Calculations on the point defect C_P in cubic AlP (q = -1, without phonon-carrier scattering) with PBEsol (partly with r²SCAN force constants) + T-matrix and Boltzmann transport (remark: the same calculation in r2SCAN missed its lab check on dopants that give free carriers; the defect's scattering is probably a little low) yield a lattice thermal conductivity at 300 K for a defect concentration of 1 × 10¹⁷ cm⁻³ of 82.6 W/m·K, a κ_ph (T = 300 K, n_def = 1 × 10¹⁸ cm⁻³) of 82.2 W/m·K, a lattice thermal conductivity at 300 K for a defect concentration of 1 × 10¹⁹ cm⁻³ of 78.7 W/m·K, a phonon thermal conductivity at 300 K and a defect density of 1 × 10²⁰ cm⁻³ of 60.2 W/m·K and a lattice thermal conductivity at 300 K for a defect concentration of 1 × 10²¹ cm⁻³ of 29.9 W/m·K.
Calculations on Gd on Si's site in 3C-SiC [F-43m] (charge -1, no free-carrier scattering, 1e20 defects/cm³) with HSE06 (partly with r²SCAN force constants) + T-matrix and Boltzmann transport (remark: the same calculation in r2SCAN missed its lab check on dopants that give free carriers; the defect's scattering is probably a little low; from a small supercell, whose images affect the defect strongly) yield a phonon thermal conductivity at 300 K with defect-induced force-constant changes but no mass difference of 247 W/m·K.
Calculations on the point defect Li_In in zinc-blende InP ([defect] = 1×10²⁰ cm⁻³, q = -2, ignoring scattering from mobile carriers) with PBEsol (partly with r²SCAN force constants) + T-matrix and Boltzmann transport (remark: the same calculation in r2SCAN missed its lab check on dopants that give free carriers; the defect's scattering is probably a little low; the change in the bonds probably reaches beyond the atoms calculated) yield a phonon thermal conductivity at 300 K with defect-induced force-constant changes but no mass difference of 20.0 W/m·K.
Calculations on the point defect H_i in zinc-blende GaP (q = +1, without phonon-carrier scattering) with r²SCAN + T-matrix and Boltzmann transport (remark: this method missed its lab check on dopants that give free carriers; the defect's scattering is probably a little low; rough, as an atom is too loosely held to be harmonic) yield a lattice thermal conductivity at 300 K for a defect concentration of 1 × 10¹⁷ cm⁻³ of 103 W/m·K, a κ_ph (T = 300 K, n_def = 1 × 10¹⁸ cm⁻³) of 94.4 W/m·K, a lattice thermal conductivity at 300 K for a defect concentration of 1 × 10¹⁹ cm⁻³ of 67.8 W/m·K, a phonon thermal conductivity at 300 K and a defect density of 1 × 10²⁰ cm⁻³ of 35.5 W/m·K and a lattice thermal conductivity at 300 K for a defect concentration of 1 × 10²¹ cm⁻³ of 14.0 W/m·K.
With HSE06 (partly with r²SCAN force constants) + T-matrix and Boltzmann transport, we obtain for the point defect Hf_Al in 2H-AlN (defects of charge +1, no scattering by free electrons or holes, mean over crystal directions) (remark: the same calculation in r2SCAN missed its lab check on dopants that give free carriers; the defect's scattering is probably a little low) a lattice thermal conductivity at 300 K for a defect concentration of 1 × 10¹⁷ cm⁻³ of 337 W/m·K, a κ_ph (T = 300 K, n_def = 1 × 10¹⁸ cm⁻³) of 314 W/m·K, a lattice thermal conductivity at 300 K for a defect concentration of 1 × 10¹⁹ cm⁻³ of 239 W/m·K, a phonon thermal conductivity at 300 K and a defect density of 1 × 10²⁰ cm⁻³ of 113 W/m·K and a lattice thermal conductivity at 300 K for a defect concentration of 1 × 10²¹ cm⁻³ of 29.4 W/m·K.
Calculations on the point defect N_O in alpha-Al2O3 [R-3c] (orientationally averaged, 1×10²⁰ cm⁻³ defects in the +5 charge state, N displaced on relaxation into an interstitial–vacancy-like pair, without phonon–carrier scattering) with r²SCAN + T-matrix and Boltzmann transport (remark: this method missed its lab check on dopants that give free carriers; the defect's scattering is probably a little low) yield a phonon thermal conductivity at 300 K with defect-induced force-constant changes but no mass difference of 25.3 W/m·K.
With PBEsol (partly with r²SCAN force constants) + T-matrix and Boltzmann transport, we obtain for the point defect H_i in rutile SnO2 [P4_2/mnm] ([defect] = 1×10²⁰ cm⁻³, q = +1, ignoring scattering from mobile carriers) (remark: the same calculation in r2SCAN missed its lab check on dopants that give free carriers; the defect's scattering is probably a little low) a κ_L (⊥ c, 300 K) of 29.3 W/m·K and a κ_L ∥ c at 300 K of 42.7 W/m·K.
Calculations on the point defect Ni_Mg in rock-salt MgO ([defect] = 1×10²⁰ cm⁻³, q = +2, ignoring scattering from mobile carriers) with HSE06 (partly with r²SCAN force constants) + T-matrix and Boltzmann transport (remark: the same calculation in r2SCAN missed its lab check on dopants that give free carriers; the defect's scattering is probably a little low) yield a phonon thermal conductivity at 300 K with defect-induced force-constant changes but no mass difference of 46.2 W/m·K.
With PBEsol (partly with r²SCAN force constants) + T-matrix and Boltzmann transport, we obtain for the point defect B_Ga in cubic GaAs (neutral charge state) (remark: the same calculation in r2SCAN missed its lab check) a lattice thermal conductivity at 300 K for a defect concentration of 1 × 10¹⁷ cm⁻³ of 35.9 W/m·K, a κ_ph (T = 300 K, n_def = 1 × 10¹⁸ cm⁻³) of 35.8 W/m·K, a lattice thermal conductivity at 300 K for a defect concentration of 1 × 10¹⁹ cm⁻³ of 34.4 W/m·K, a phonon thermal conductivity at 300 K and a defect density of 1 × 10²⁰ cm⁻³ of 26.8 W/m·K and a lattice thermal conductivity at 300 K for a defect concentration of 1 × 10²¹ cm⁻³ of 13.4 W/m·K.
Calculations on Cu on C's site in C [Fd-3m] (neutral, 3 unpaired electrons, 1e20 defects/cm³) with r²SCAN + T-matrix and Boltzmann transport (remark: this method missed its lab check; leaves out scattering by the defect's spin or reorientation) yield a κ_L (300 K, defect mass perturbation only) of 637 W/m·K and a phonon thermal conductivity at 300 K with defect-induced force-constant changes but no mass difference of 881 W/m·K.
Calculations on the point defect W_i in c-Si (neutral point defects, number density 1·10²⁰ cm⁻³) with PBEsol (partly with r²SCAN force constants) + T-matrix and Boltzmann transport (remark: the same calculation in r2SCAN missed its lab check; from a small supercell, whose images affect the defect strongly) yield a κ_lat at 300 K with defect-induced IFC changes alone (defect mass set to zero) of 85.1 W/m·K.
With r²SCAN + T-matrix and Boltzmann transport, we obtain for the point defect W_In in rhombohedral ZnInGaO4 [R3m] (ordered structure, charge state +3, phonon-carrier scattering neglected, defect concentration 1×10²⁰ cm⁻³, directionally averaged) (remark: this method missed its lab check on dopants that give free carriers; the change in the bonds probably reaches beyond the atoms calculated; the real, disordered material conducts heat much less well) a κ_L (300 K, defect mass perturbation only) of 22.9 W/m·K.
Calculations on the point defect Pt_In in bixbyite In2O3 [Ia-3] (In site with S6 symmetry, charge state +1, free-carrier scattering neglected, defect concentration 1 × 10²⁰ cm⁻³) with r²SCAN + T-matrix and Boltzmann transport (remark: this method missed its lab check on dopants that give free carriers; the defect's scattering is probably a little low) yield a LTC at 300 K with a 20 nm boundary MFP of 3.66 W/m·K, a LTC at 300 K with a 100 nm boundary MFP of 6.07 W/m·K and a LTC at 300 K with a 1000 nm boundary MFP of 10.1 W/m·K.
Calculations on the point defect Zr_Hf in monoclinic HfO2 (direction-averaged, at a neutral defect density of 1e20 cm^-3) with r²SCAN + T-matrix and Boltzmann transport (remark: this method missed its lab check; the host's anharmonic force constants fit less well than usual) yield a κ_L (300 K, defect mass perturbation only) of 12.6 W/m·K and a phonon thermal conductivity at 300 K with defect-induced force-constant changes but no mass difference of 13.0 W/m·K.
Calculations on H on O's site in wurtzite BeO [P63mc] (charge -1, H relaxed off the site, like an interstitial beside a vacancy, no free-carrier scattering, 1e20 defects/cm³) with r²SCAN + T-matrix and Boltzmann transport (remark: this method missed its lab check on dopants that give free carriers; the defect's scattering is probably a little low) yield a κ_L (⊥ c, 300 K) of 151 W/m·K and a κ_L ∥ c at 300 K of 158 W/m·K.
Calculations on the point defect Zr_B in zinc-blende BP (Zr relaxes away from the ideal site, net defect charge +1, phonon scattering by carriers not included) with PBEsol (partly with r²SCAN force constants) + T-matrix and Boltzmann transport (remark: the same calculation in r2SCAN missed its lab check on dopants that give free carriers; from a small supercell, whose images affect the defect strongly) yield a lattice thermal conductivity at 300 K for a defect concentration of 1 × 10¹⁷ cm⁻³ of 487 W/m·K, a κ_ph (T = 300 K, n_def = 1 × 10¹⁸ cm⁻³) of 439 W/m·K, a lattice thermal conductivity at 300 K for a defect concentration of 1 × 10¹⁹ cm⁻³ of 296 W/m·K and a phonon thermal conductivity at 300 K and a defect density of 1 × 10²⁰ cm⁻³ of 121 W/m·K.
Calculations on Ti on In's site in zinc-blende InAs [F-43m] (charge +1, no free-carrier scattering, 1e20 defects/cm³) with PBEsol (partly with r²SCAN force constants) + T-matrix and Boltzmann transport (remark: the same calculation in r2SCAN missed its lab check on dopants that give free carriers; the defect's scattering is probably a little low; the host's gap nearly or wholly closes in this functional) yield a LTC at 300 K with a 20 nm boundary MFP of 2.55 W/m·K, a LTC at 300 K with a 100 nm boundary MFP of 4.76 W/m·K and a LTC at 300 K with a 1000 nm boundary MFP of 8.34 W/m·K.
With r²SCAN + T-matrix and Boltzmann transport, we obtain for the point defect B_Zr in monoclinic ZrO2 (orientationally averaged, 1×10²⁰ cm⁻³ defects in the -1 charge state, B displaced on relaxation into an interstitial–vacancy-like pair, without phonon–carrier scattering) (remark: this method missed its lab check on dopants that give free carriers; the defect's scattering is probably a little low; the host's anharmonic force constants fit less well than usual) a LTC at 300 K with a 20 nm boundary MFP of 4.33 W/m·K, a LTC at 300 K with a 100 nm boundary MFP of 5.99 W/m·K and a LTC at 300 K with a 1000 nm boundary MFP of 7.69 W/m·K.
Calculations on the point defect N_i in zinc-blende BAs ([defect] = 1×10²⁰ cm⁻³, q = -1, ignoring scattering from mobile carriers) with PBEsol (partly with r²SCAN force constants) + T-matrix and Boltzmann transport (remark: the same calculation in r2SCAN missed its lab check on dopants that give free carriers; from a small supercell, whose images affect the defect strongly; rough, as an atom is too loosely held to be harmonic; rough, as it relaxed to another structure than r2SCAN's; that move may be an artifact of one k-point; rough, as its distortion may be an artifact of one k-point) yield a LTC at 300 K with a 20 nm boundary MFP of 19.3 W/m·K, a LTC at 300 K with a 100 nm boundary MFP of 54.6 W/m·K and a LTC at 300 K with a 1000 nm boundary MFP of 114 W/m·K.
Calculations on As on N's site in beta-Si3N4 [P63/m] (6h N site, neutral, As relaxed off the site, 1e20 defects/cm³) with r²SCAN + T-matrix and Boltzmann transport (remark: this method missed its lab check; may not be converged in the phonon mesh; this method makes the pure crystal's conductivity far too high) yield a κ_L (⊥ c, 300 K) of 58.7 W/m·K and a κ_L ∥ c at 300 K of 103 W/m·K.
With HSE06 (partly with r²SCAN force constants) + T-matrix and Boltzmann transport, we obtain for the point defect Nb_Zn in zincite (ZnO) ([defect] = 1×10²⁰ cm⁻³, q = +3, ignoring scattering from mobile carriers) (remark: the same calculation in r2SCAN missed its lab check on dopants that give free carriers; the defect's scattering is probably a little low; the change in the bonds probably reaches beyond the atoms calculated) a κ_L (⊥ c, 300 K) of 28.4 W/m·K and a κ_L ∥ c at 300 K of 26.3 W/m·K.
With r²SCAN + T-matrix and Boltzmann transport, we obtain for the point defect Pt_Si in zinc-blende Ge0.5Si0.5 (ordered host, 1×10²⁰ defects per cm³ in charge state 0) (remark: this method missed its lab check; may not be converged in the phonon mesh; rough, as its electronic state depends on the k-points; the real, disordered material conducts heat much less well; rough, as an atom is too loosely held to be harmonic) a LTC at 300 K with a 20 nm boundary MFP of 6.71 W/m·K, a LTC at 300 K with a 100 nm boundary MFP of 11.7 W/m·K and a LTC at 300 K with a 1000 nm boundary MFP of 15.1 W/m·K.
Calculations on the point defect Sn_Ga in GaSb-I ([defect] = 1×10²⁰ cm⁻³, q = +1, ignoring scattering from mobile carriers) with PBEsol (partly with r²SCAN force constants) + T-matrix and Boltzmann transport (remark: the same calculation in r2SCAN missed its lab check on dopants that give free carriers; the defect's scattering is probably a little low; the host's gap nearly or wholly closes in this functional) yield a phonon thermal conductivity at 300 K with defect-induced force-constant changes but no mass difference of 27.7 W/m·K.
With r²SCAN + T-matrix and Boltzmann transport, we obtain for the point defect P_Ga in beta-Ga2O3 [C2/m] (tetrahedrally coordinated Ga site, charge state +2, free-carrier scattering neglected, defect concentration 1 × 10²⁰ cm⁻³, directionally averaged) (remark: this method missed its lab check on dopants that give free carriers) a κ_L (300 K, defect mass perturbation only) of 18.2 W/m·K.